Simulation summary

Within DFT-r2SCAN, HfTa2VO8 (space group C222, no. 21) is found to have an E_form of -3.2 eV per atom. Ag8Bi2Sb (space group C2/m, no. 12) was studied in DFT-r2SCAN, where its E_form equals 0.1 eV per atom. Ga2Al2NAs3 (space group Cm) was studied in DFT-HSE06, where its E_form equals -0.5 eV per atom. Within MACE-MPA-0 (machine-learned potential), Cs2NaIrO6 (space group Fm-3m, no. 225) is found to have an E_form of -1.2 eV per atom. Within DFT-PBEsol, ZnPbHg6Te8 (space group Pm, no. 6) is found to have an E_form of -0.1 eV per atom. Cr3GeP (space group Cmcm, no. 63) was studied in MS-PBEl (remark: doubtful: it includes the strain energy of another functional's geometry), where its E_form equals 0.1 eV per atom. Sn5Ge10C (space group P3m1, no. 156) was studied in vdW-DF-C09 (remark: doubtful: it includes the strain energy of another functional's geometry), where its E_form equals 0.3 eV per atom. Within DFT-HSE06, MnIrZn4 (space group C2/m, no. 12) (remark: doubtful: it includes the strain energy of another functional's geometry) is found to have an E_form of -0.2 eV per atom. K2CdTiO4 (space group I-4) was studied in RPA@r²SCAN, where its E_form equals -2.2 eV per atom. Within vdW-DF2, Sn2HfCl8 (space group C2/m, no. 12) (remark: doubtful: it includes the strain energy of another functional's geometry) is found to have an E_form of -1.7 eV per atom. Within DFT (LDA), Cu5S4Te (space group I-4) is found to have an E_form of -0.2 eV per atom. Ag2POF5 (space group Imm2) was studied in SevenNet-0+D3(BJ) (machine-learned potential), where its E_form equals -1.7 eV per atom. Zn5S2Se2Te (space group R3m, no. 160) was studied in DFT-r2SCAN, where its E_form equals -0.5 eV per atom. Within DFT-r2SCAN, Ti2C (space group P-3m1, no. 164) is found to have an E_form of -0.7 eV per atom. Nb4Mn4Ni4Al3Ga (space group P-43m, no. 215) was studied in DFT-PBEsol, where its E_form equals -0.3 eV per atom. Within r²SCAN+rVV10, MoSn2S6 (space group P-31m, no. 162) is found to have an E_form of -0.6 eV per atom. NbW6Mo (space group P4/mmm, no. 123) was studied in SevenNet-l3i5 (machine-learned potential), where its E_form equals 0.0 eV per atom. VInF3 (space group Pm-3m, no. 221) was studied in DFT-PBEsol, where its E_form equals -2.0 eV per atom. HfVSe3Te (space group P3m1, no. 156) was studied in DFT-HSE06 (remark: doubtful: it includes the strain energy of another functional's geometry), where its E_form equals -1.1 eV per atom. Fe4CoMn3B4 (space group Amm2) was studied in PET-OMat-S (machine-learned potential), where its E_form equals -0.3 eV per atom. K2LiMnH6 (space group P-3m1, no. 164) was studied in DFT (LDA), where its E_form equals -0.3 eV per atom. Zr3Si5C8 (space group P3m1, no. 156) was studied in DFT-r2SCAN, where its E_form equals -0.1 eV per atom. Cu2CrGeSe4 (space group Pmn21, no. 31) was studied in MACE-MPA-0 (machine-learned potential), where its E_form equals -0.2 eV per atom. Mg2Co3Ga (space group R-3m) was studied in DFT-PBEsol, where its E_form equals -0.1 eV per atom.